Simulation summary

Task: estimate the r2SCAN with HSE06 band edges result for a Nb/Ge (001) stack (remark: this method failed a lab check: a barrier's change between two contacts on one III–V crystal; this method failed a lab check: a barrier's change between two nitrides or other such compounds on Si or Ge).
Answer: Ec − EF at the interface 0.492 eV and EF − Ev at the interface 0.161 eV

Q: What does r2SCAN+rVV10 with HSE06 band edges give for monolayer MoSi2N4 on CuZn(110) (remark: this method failed a lab check: a barrier's change between two contacts, against spectra)?
A: The Ec − EF at the interface is 0.864 eV and the EF − Ev at the interface is 1.51 eV.

Q: What does r2SCAN+rVV10 with HSE06 band edges give for a Ni (111) contact to 1L GeSe (remark: the sheet didn't stay whole; this method failed a lab check: a barrier's change between two contacts, against spectra)?
A: The Ec − EF at the interface is 0.914 eV and the EF − Ev at the interface is 0.956 eV.

Task: estimate the r2SCAN+rVV10 with HSE06 band edges result for monoclinic HfZrO4 (001) [ferroelectric hafnia (100)] with a hexagonal NdGa2 (0001) overlayer (remark: this method failed a lab check: a barrier's change between two metals on one substrate; 4f levels left out).
Answer: Ec − EF at the interface 1.12 eV and EF − Ev at the interface 4.60 eV

Q: What does r2SCAN+rVV10 with HSE06 band edges give for cubic Y2O3 (110) with a cubic K (110) overlayer (remark: this method failed a lab check: a barrier's change between two metals on one substrate)?
A: The Ec − EF at the interface is 1.20 eV and the EF − Ev at the interface is 4.48 eV.

Task: estimate the r2SCAN+rVV10 with HSE06 band edges result for orthorhombic Sb2S3 (100) with a hexagonal Ti2AlC (0001) overlayer (remark: this method failed a lab check: a barrier's change between two metals on one substrate).
Answer: Ec − EF at the interface 0.668 eV and EF − Ev at the interface 1.12 eV

Task: estimate the r2SCAN+rVV10 with HSE06 band edges result for a PtTe contact to 1L TiS3 (remark: this method failed a lab check: a barrier's change between two contacts, against spectra).
Answer: Ec − EF at the interface 0.353 eV and EF − Ev at the interface 0.762 eV

Task: estimate the r2SCAN+rVV10 with HSE06 band edges result for Pd(111) on Li2CO3(001) (zabuyelite structure).
Answer: Ec − EF at the interface 4.48 eV

Task: estimate the r2SCAN+rVV10 with HSE06 band edges result for Fm-3m Cu(111) on R3c LiTaO3(11-20) (remark: this method failed a lab check: a barrier's change between two metals on one substrate).
Answer: Ec − EF at the interface 1.07 eV and EF − Ev at the interface 4.18 eV

Task: estimate the r2SCAN+rVV10 with HSE06 band edges result for Ir (001)/HfO2 (001) (tetragonal zirconia type).
Answer: Ec − EF at the interface 2.55 eV

Task: estimate the r2SCAN+rVV10 with HSE06 band edges result for tetragonal Cu2ZnSnSe4 (100) with an orthorhombic PtSi (100) overlayer (remark: this method failed a lab check: a barrier's change between two metals on one substrate).
Answer: Ec − EF at the interface 0.259 eV and EF − Ev at the interface 0.504 eV

Task: estimate the r2SCAN+rVV10 with HSE06 band edges result for Pm-3n Cr3Si(110) on Immm Rb2PtS2(011) (remark: this method failed a lab check: a barrier's change between two metals on one substrate).
Answer: Ec − EF at the interface 0.598 eV and EF − Ev at the interface 1.81 eV

Q: What does r2SCAN+rVV10 with HSE06 band edges give for orthorhombic BiGaO3 (001) with a cubic LiGa (111) overlayer (remark: this method failed a lab check: a barrier's change between two metals on one substrate)?
A: The Ec − EF at the interface is 0.272 eV and the EF − Ev at the interface is 2.67 eV.

Q: What does r2SCAN+rVV10 with HSE06 band edges give for a Td-MoTe2 contact to 1L MoTe2 (remark: this method failed a lab check: a barrier's change between two contacts, against spectra)?
A: The Ec − EF at the interface is 1.08 eV and the EF − Ev at the interface is 0.300 eV.

Task: estimate the r2SCAN+rVV10 with HSE06 band edges result for monoclinic MnPS3 (001) with a cubic Au (111) overlayer (remark: this method failed a lab check: a barrier's change between two metals on one substrate).
Answer: Ec − EF at the interface 0.581 eV and EF − Ev at the interface 2.41 eV

Q: What does r2SCAN+rVV10 with HSE06 band edges give for trigonal La2O3 (0001) with a trigonal ZrTe2 (0001) overlayer (remark: this method failed a lab check: a barrier's change between two metals on one substrate)?
A: The Ec − EF at the interface is 3.86 eV and the EF − Ev at the interface is 1.41 eV.

Q: What does r2SCAN+rVV10 with HSE06 band edges give for cubic ZnAl2O4 (100) with a hexagonal Er (10-10) overlayer (remark: this method failed a lab check: a barrier's change between two metals on one substrate; 4f levels left out)?
A: The Ec − EF at the interface is 1.26 eV and the EF − Ev at the interface is 4.78 eV.

Task: estimate the r2SCAN with HSE06 band edges result for an AuGa2/InAlP2 (110) stack (remark: this method failed a lab check: a barrier's change between two contacts on one III–V crystal; this method failed a lab check: a barrier's change between two nitrides or other such compounds on Si or Ge).
Answer: Ec − EF at the interface 1.27 eV and EF − Ev at the interface 0.960 eV

Q: What does r2SCAN+rVV10 with HSE06 band edges give for cubic TbNiSb (110) with a tetragonal TaMoN (001) overlayer (remark: this method failed a lab check: a barrier's change between two metals on one substrate; 4f levels left out)?
A: The Ec − EF at the interface is 0.396 eV and the EF − Ev at the interface is 0.0512 eV.

Q: What does r2SCAN+rVV10 with HSE06 band edges give for Ir (001)/orthorhombic perovskite-type LaScO3 (100)?
A: The Ec − EF at the interface is 2.66 eV.

Task: estimate the r2SCAN+rVV10 with HSE06 band edges result for I4/mcm V5Si3(100) on Pnma SrCaGe(100) (remark: this method failed a lab check: a barrier's change between two metals on one substrate).
Answer: Ec − EF at the interface 0.232 eV and EF − Ev at the interface 0.624 eV

Q: What does r2SCAN+rVV10 with HSE06 band edges give for cubic CdS (110) with a hexagonal Re (0001) overlayer, coincidence cell 3 (remark: this method failed a lab check: a barrier's change between two metals on one substrate)?
A: The Ec − EF at the interface is -0.116 eV and the EF − Ev at the interface is 2.23 eV.

Q: What does r2SCAN+rVV10 with HSE06 band edges give for Fm-3m NdS(100) on C2/c Li3TaO4(010) (remark: this method failed a lab check: a barrier's change between two metals on one substrate; 4f levels left out)?
A: The Ec − EF at the interface is 0.860 eV and the EF − Ev at the interface is 5.30 eV.

Task: estimate the r2SCAN+rVV10 with HSE06 band edges result for cubic InSb (111)A with a cubic LaNi2 (111) overlayer (remark: this method failed a lab check: a barrier's change between two metals on one substrate).
Answer: Ec − EF at the interface -0.205 eV and EF − Ev at the interface 0.293 eV